compound  symmetry  system  functional  result
Si2O4Se  R-3m  -  r²SCAN  computed band gap 2.78 eV
Na5IO6(010) surface  #12  -  r²SCAN  ionization energy 4.37 eV
BaMgC  #129  -  r²SCAN  bulk modulus 23 GPa
Ca3MgSe4  #221  -  r²SCAN+rVV10  shear modulus 38 GPa; Young's modulus 94 GPa
BeNiAl4O8  P63mc  (10-10) surface  r²SCAN+U  surface energy 1.91 J/m2
Nd2SiO5  C2/c  -  r²SCAN  density 5.63 g/cm³; energy above competing phases 19 meV/atom
SrGaSbO  #62  -  r²SCAN+rVV10  shear modulus 19 GPa; Young's modulus 50 GPa
RbBaHf6N9  #149  He in an interstitial position (He_i)  r²SCAN  binding energy of one added He atom -0.12 eV; volume that one added He atom takes up 0.6 Å³; change of the cell's net moment with one He atom added 0.00 μB